With LAK on r2SCAN geometries, we obtain for an In atom (neighbours O at 2.10, 2.11 and 2.19 Å; H at 1.87 and 1.91 Å; nearest metal In at 3.16 Å; 1.87 Å from the defect) at an O vacancy holding two H (charge 0; as two H on metals; the missing O was bonded to 4 In; nearest metals In at 2.1 Å, In at 2.2 Å, In at 2.4 Å, In at 2.9 Å and In at 3.9 Å) in In2O3 in the amorphous state (remark: such values missed their lab check, which had only other elements; a learned potential made the glass) a quadrupole coupling C_Q of ¹¹⁵In of 208 MHz and a field-gradient asymmetry η of 0.20.
With HSE06-D3(BJ)//r2SCAN+rVV10, we obtain for the reaction Sn(OiPr)2* + iPrOH(g) → Sn(OiPr)3* + H* (on O) at a top Sn atom (originally bonded to 5 O) on clean rutile SnO2(110) surface (1.29 nm² supercell) (remark: not checked against measurements; a state may be metastable; sensitive to the slab's thickness) a reaction energy of the ligand's uptake of -1.00 eV.
With DD-PBE0 on HSE06 geometries, we obtain for a Mg(C)-Be(C) pair in cubic C (Fd-3m, No. 227) (charge 0, spin 1, about C3v symmetry, nucleus: C with 4 C at 1.51 to 1.55 Å, 1.51 Å from the atom with the most spin, mean of 6 alike) an isotropic ¹³C hyperfine coupling a of -4.64 MHz, an axial ¹³C hyperfine coupling b (A∥ = a + 2b) of 1.44 MHz and a net spin on the atom (in its Voronoi cell) of 0.012 electrons.
Calculations on Co on Al's site in rhombohedral LaAlO3 (R-3c) (net spin 1 μB at charge +1 and 0 μB at charge 0) with HISS (remark: such values missed their lab check) yield a relaxation energy (charge +1, from the geometry of charge 0) of 0.86 eV, a Huang Rhys factor (charge +1, from the geometry of charge 0) of 15, an effective phonon energy (charge +1, along the +1/0 configuration coordinate) of 49 meV, a relaxation energy (charge 0, from the geometry of charge +1) of 0.89 eV, a Huang Rhys factor (charge 0, from the geometry of charge +1) of 15 and an effective phonon energy (charge 0, along the +1/0 configuration coordinate) of 50 meV.
Calculations on a neutral O atom on P's site in bare InP(001)(2×4) mixed-dimer surface (2.77 nm² supercell) with r2SCAN+rVV10 yield a Bader charge of the O atom (in the third atomic layer) of -1.27 e, a Bader charge of the O atom (in the fifth atomic layer) of -1.27 e and a Bader charge of the O atom (in the seventh atomic layer) of -1.27 e.
With r2SCAN meta-GGA, we obtain for the metal atom (of those within 4 Å) whose 1s level changes most at interstitial H (charge +1) in InGaZnO4 (amorphous, low density, 5.53 g/cm³) (remark: such values missed their lab check, which had only other elements; a learned potential made the glass; some sites include a lasting rearrangement of the glass) a size of the quadrupole coupling C_Q of ¹¹⁵In (mean over 12 sites where that is In) of 249 MHz, a size of the quadrupole coupling C_Q of ¹¹⁵In (lowest of 12 sites where that is In) of 163 MHz, a size of the quadrupole coupling C_Q of ¹¹⁵In (highest of 12 sites where that is In) of 328 MHz, a scatter (1σ) of the size of the quadrupole coupling C_Q of ¹¹⁵In (over 12 sites where that is In) of 47 MHz and a size of the quadrupole coupling C_Q of ¹¹⁵In (mean over the 8 sites where it's bonded to 5 O) of 264 MHz.
With harmonic transition-state theory on rev-vdW-DF2, we obtain for Zn(C2H5)_ads + PtF6_ads → Zn(C2H5)F_ads + PtF5_ads over Pt(111) (remark: this method missed its lab check on barriers; the path may rise further; a lower minimum lies just before the saddle; only an estimate, as no saddle converged; further bonds break past the saddle) a log10 of the forward rate constant in s⁻¹ (200 °C, per site at unit coverages) of 13.0, a log10 of the forward rate constant in s⁻¹ (300 °C, per site at unit coverages) of 13.1 and a log10 of the forward rate constant in s⁻¹ (400 °C, per site at unit coverages) of 13.1.
Calculations on the 16 non-hydroxyl O atoms (those within 4 Å of the defect) at interstitial H (charge -1; as a hydroxyl; nearest metals Ga at 2.4 Å, In at 2.5 Å, In at 2.7 Å, In at 2.9 Å and In at 3.0 Å) in amorphous InGaO_x (In/Ga = 2/1) with r2SCAN meta-GGA (remark: not checked against measurements; a learned potential made the glass; the structure isn't a minimum in HSE06; it may ionize in a larger cell; metals trap two of the electrons, and in HSE06 such forms are almost never as stable as charge +1; without the cell's charged background, about 0.2 eV higher per unit of positive charge) yield a mean initial-state O 1s binding-energy shift (relative to the same atoms without the defect) of -0.04 eV.
Calculations on N2O adsorbed on amorphous HfO2 with 6.7 F per nm² (adsorbed as the whole molecule, 0.84 per square nanometre) with r2SCAN+rVV10 (remark: one small patch, and a learned potential made the glass; the surface is metastable, as it has a lower form) yield a deformation energy of the surface of 0.07 eV, a deformation energy of the adsorbate of 0.01 eV, an interaction energy of the deformed adsorbate and surface of -0.68 eV, a nonlocal dispersion term of the adsorption energy of -0.15 eV, a zero-point energy change on adsorption of 0.03 eV and a highest harmonic wavenumber of the adsorbate of 2377 cm-1.
With optB88-vdW//rev-vdW-DF2, we obtain for the reaction MoO2Br2* → MoO2Br* + Br* on Mo(321) precovered with 7.2 CH3 per nm² (1.11 nm² cell) (remark: the same calculation in rev-vdW-DF2 missed its lab check on clean surfaces' barriers; the layer rearranges into a higher form than its reference, and a lower one may exist; the search may have missed a lower arrangement of the layer; further bonds break past the saddle) an activation barrier from the adsorbed reactant of 0.65 eV and an energy of the transition state relative to the gas-phase reactant of -2.84 eV.
With HISS, we obtain for a Pt(Ti) center in rutile TiO2 (P4_2/mnm, No. 136) (total magnetization (μB): 1 for q = +1, 0 for q = 0) (remark: the carrier changes its orbital on the way; depends on the cell's size; the host also self-traps holes; from an extrapolated curve; such barriers missed their lab check, and real ones can be far lower) a classical capture barrier from the configuration-coordinate curves (hole capture at charge 0) of 0.00 eV.
Calculations on the reaction Al(N(CH3)2)2I* → Al(N(CH3)2)I* + N(CH3)2* on Al/Cu-terminated θ-CuAl2(101) with rev-vdW-DF2 (remark: this method puts whole depositions too far uphill) yield a reaction energy (each species adsorbed separately) of 0.10 eV.